CaTaO2 (C2/m), on the lattice of CaVO2 | LDA | density of states within about 0.4 eV of the Fermi level 0.362 states/eV per atom
Cr1 Mo1 Pt6 (P4/mmm, #123) | GGA-PBEsol | energy of formation -0.23 eV per atom